{"formula": "Ca2PdAu", "case": "(010) surface slab, thickness ≈ 9 Å, indices referred to the ordered cell, Cu substituted for the outermost Au", "xc": "r²SCAN", "work function Φ [eV]": 2.95}
{"formula": "(100) LaCu2P2 surface", "sg": "No. 139", "case": "7.7 Å thick", "xc": "r2SCAN+SOC", "work function Φ [eV]": 4.10}
{"formula": "(10-10) Mn2Fe3Al4 surface", "sg": "No. 164", "case": "7.1 Å thick", "xc": "HSE", "remark": "doubtful", "work function Φ [eV]": 3.92}
{"formula": "PdAu4In", "case": "(100) film, about 9 Å thick (on the ordered crystal's own axes)", "xc": "GGA-PBEsol", "work function Φ [eV]": 5.09}
{"formula": "Ru5Rh", "sg": "Cm", "case": "(010) surface, 6.7 Å film", "xc": "GGA-PBEsol", "work function Φ [eV]": 4.57}
{"formula": "(100) BaAu3Si surface", "sg": "No. 107", "case": "7.0 Å thick", "xc": "TM", "work function Φ [eV]": 3.49}
{"formula": "(010) ordered Ta0.5Nb0.5W3 surface", "sg": "No. 44", "case": "11.2 Å thick", "xc": "HSE", "work function Φ [eV]": 4.84}
{"formula": "WCr", "case": "(001) film, about 12 Å thick, with V for the outermost W", "xc": "MS-PBEl", "remark": "doubtful", "work function Φ [eV]": 3.38}